First-principles data

With hybrid DFT (HSE06), we obtain for Ga on Si's site next to interstitial Cr in diamond cubic Si (Fd-3m) (charge +1, spin 2, about Cs symmetry, nucleus: Si with 4 Si at 2.33 to 2.41 Å and 1 Cr at 2.54 Å, 2.54 Å from the atom with the most spin) a spin-up minus spin-down electron count in the atom's Voronoi cell of 0.051 electrons, a s-orbital spin population in the atom's PAW sphere of -0.004 electrons, a PAW-sphere p spin population of the atom of 0.004 electrons and a d contribution to the site's PAW-sphere spin magnetisation of 0.008 electrons. With r2SCAN on r2SCAN+rVV10 geometries, we obtain for a Cl atom (bonded to Ti of the surface; one of 2 alike) of reacted SOCl2 (split into OS (on Ti) and 2 × Cl (on Ti)) on bare, unpassivated (100) TiN (areal coverage of 0.86 per square nanometer) (remark: other products may be lower) a net Bader charge of the chlorine atom in the ground state of -0.63 e, a Bader charge of Cl with the core hole (hole charge included) of 0.01 e and a Bader electrons gained by the adsorbate upon core-hole creation (overestimates the charge transfer) of 0.50. With RPBE, we obtain for an isolated Fe adatom at the B-type step (triangular microfacet) on Cu(111) an E$_{step}$ − E$_{terrace}$ (adatom at the lower step edge) of -0.669 eV. Calculations on 5 Ti(N(CH$_3$)$_2$)4(g) + 2 Si$_2$Cl$_6$(g) → Ti$_5$Si$_4$(s) + 20 CH$_3$NCH$_2$(g) + 4 H$_2$(g) + 12 HCl(g) with ωB97M(2) with measured sublimation enthalpies and rev-vdW-DF2's formation energy of the solid (remark: the same calculation in ωB97M-V missed its lab check) yield a change in enthalpy on reaction, ΔH, at 298 K of 30.09 eV. Calculations on an ordered monolayer of the carboxylic acid C11H5F17O2 (R-COOH → RCOO* + H*, R = 1H,1H,2H,2H-perfluorodecyl, H* on a surface anion) on clean (001) surface of monoclinic ZrO$_2$ (packing density 2.48 molecules/nm², 2 per supercell) with optB88-vdW on rev-vdW-DF2 geometries (remark: this kind of calculation missed its lab check; such changes were mostly too negative; the surface may rebuild to a lower form; includes a rearrangement of the surface) yield a coating-induced work function change Δφ from the vacuum level shift under flat-band conditions of -0.39 eV. Calculations on a S–N defect pair (SO–NO) in quartz (silicon dioxide) (P3$_2$21) (lowest-energy configuration for each charge state) with DFT (r2SCAN) (remark: its two charges lie on unlike sites or axes; not checked against measurements) yield a (0/-) level relative to the valence band maximum of 2.92 eV, a pressure dependence of the (0/-1) level above E$_V$, d(E$_T$ − E$_V$)/dP of 26 meV/GPa and a d[E$_C$ − ε(0/-1)]/dP of 67 meV/GPa. With r2SCAN+rVV10, we obtain for polar Pca2₁ HfO$_2$ containing Y on 6.25% of cation sites together with compensating O-site vacancies on 1.56% of O sites (film orientation (001), biaxial strain +1%, one Hf$_{30}$Y$_2$O$_{63}$ SQS, switching path: uniform, via Pbcm, oxygen through the cation planes) an anion switching displacement relative to the cations (mean) of 0.714 Å and a path-averaged dynamical charge of the anion of -2.06 e. Calculations on an N atom (in C9H17N2Zr; bonded to 2 C and Zr, and to Al of the surface; one of 2 alike) of reacted ZrCp(NMe2)3 (split into C9H17N2Zr (on Al and N) and C2H6N (on Al)) on bare, unpassivated (10$\bar{1}$0) AlN (areal coverage of 0.59 per square nanometer) with r2SCAN on r2SCAN+rVV10 geometries (remark: other products may be lower) yield a net Bader charge of the nitrogen atom in the ground state of -1.43 e, a Bader charge of N with the core hole (hole charge included) of -1.28 e and a Bader electrons gained by the adsorbate upon core-hole creation (overestimates the charge transfer) of 0.23. Calculations on heavily selenium-doped 3C-SiC (F-43m) with 1.56% carbon-site substitution (7.6×10²⁰ cm⁻³) (periodic charge-neutral doping, pristine r2SCAN lattice constants, SOC not included) with TASK on r2SCAN geometries (remark: not checked against measurements) yield a calculated bandgap of the undoped material of 1.990 eV. With r2SCAN+rVV10, we obtain for a two-layer PtSSe on ZrS$_2$ heterostructure in the AbC BaC stacking, with Se-Pt-S sequence from the bottom in the top layer (anion positions in capital letters, lowest plane first, strained to remove the lattice mismatch) (remark: not checked against measurements) a valence band maximum with respect to the top-side vacuum level, at 0.41 of the Γ→K distance of -6.658 eV, a share of the VBM partial charge density in layer 1 from the bottom of 2 %, a share of the VBM partial charge density in layer 2 from the bottom of 98 %, a conduction band minimum at M relative to the top vacuum level of -6.146 eV, a contribution of layer 1 from the bottom to the conduction band minimum of 99 % and a contribution of layer 2 from the bottom to the conduction band minimum of 1 %. Calculations on aqueous [Fe(C10H12N2O8)]²⁻ (octahedral, quintet, ligand bound by 2 amine N and 4 carboxyl O; ligand, in any protonation state: ethylenediaminetetraacetate) with ωB97M-V/SMD//B3LYP-D4 with 12 explicit outer waters yield a total charge on the outer waters from IAO population analysis of -0.66 e. With PBEsol ΔSCF on HSE06 geometries, we obtain for a Zn atom (bonded to 3 O at 1.95 to 2.15 Å and 1 C at 2.13 Å; bonded to the added C; 2.0 Å into the amorphous InGaZn4O7 from the interface) at C on O's site with added H (charge 0; spin moment 1 μB; 1.4 Å into the amorphous InGaZn4O7 from the interface) in a stack of a-Al$_2$O$_3$-coated a-InGaZn$_4$O$_7$ (remark: atoms' shifts narrowly missed their lab check; one small model of the interface; the mean of any spin-split line; includes a wider rearrangement of the stack; atoms move off their sites) a Zn 2p core-level shift with respect to the mean binding energy in the interior of a-InGaZn$_4$O$_7$ without the defect of 0.15 eV. Calculations on a N-on-Ga antisite defect (NGa) in alpha-gallium(III) nitride (charge +3, Cs symmetry, local vibrational mode: the 2nd highest of 6) with DFT (r2SCAN) yield a ν$_{harm}$ of 923 cm⁻¹, a harmonic frequency ω with nitrogen-15 substituted for the defect's nitrogen-14 atom of 902 cm⁻¹ and a harmonic LVM frequency (¹⁵N instead of ¹⁴N on one atom 1.31 Å away from the defect nitrogen) of 918 cm⁻¹. Calculations on an In atom (bonded to 6 O; 2.77 Å from the defect) at interstitial H (charge +1; as a hydroxyl; nearest metals In at 2.6 Å, In at 2.6 Å, In at 2.6 Å, In at 2.8 Å and In at 3.2 Å) in amorphous oxide of In and Ga in the atomic ratio 3:1 with DFT (r2SCAN) (remark: not checked against measurements; a learned potential made the glass; includes a lasting rearrangement of the glass; without the cell's charged background, about 0.2 eV higher per unit of positive charge; with the core hole its sign may differ) yield an initial-state In 1s core-level binding energy shift relative to the In average in the defect-free film of 0.18 eV and an In 1s binding energy shift without final-state effects, relative to the same atom in the absence of the defect of 0.32 eV. Calculations on the O atom (of those within 4 Å) whose 1s level changes most at an O vacancy (charge 0) in amorphous oxide of Ga and Zn in the atomic ratio 5:1 with LAK with a full core hole on r2SCAN geometries (remark: such values missed their lab check; a learned potential made the glass; some sites include a lasting rearrangement of the glass) yield an onset energy E$_{onset}$ of the O K absorption edge at 0.25 Mb (average of 32 site values, 1 eV broadening, calibrated against the measured ZnO peak) of 532.27 eV, a photon energy at which the O K-edge absorption cross-section rises to 0.25 Mb (lowest of 32 sites, 1 eV broadening, calibrated on the experimental ZnO peak) of 531.44 eV, a highest O K-edge XAS onset energy among 32 sites (at a cross section of 0.25 Mb, broadened by 1 eV, aligned to the experimental ZnO peak) of 533.19 eV, a variability (1 SD) of the O K-edge absorption threshold across 32 sites of 0.46 eV, a 3-site average of the K-shell photoabsorption threshold E$_{th}$ of O in 2-fold Ga coordination (0.25 Mb crossing, 1 eV smearing, calibrated to the experimental ZnO peak position) of 531.60 eV and a ⟨E$_{onset}$⟩ of O K-edge XAS over the 14 sites bound to 2 Ga and 1 Zn (σ = 0.25 Mb, 1 eV smearing, energy scale set by the measured ZnO peak) of 532.29 eV. With CCSD(T)//ωB97X-D3(BJ), we obtain for the gas-phase ion-pair formation e⁻ + SiCl2(OSiMe3) → SiCl2⁻ + OSiMe3⁺ (rearranged) + e⁻ (remark: not checked against measurements) a thermochemical threshold E$_{th}$(0 K) of 8.79 eV.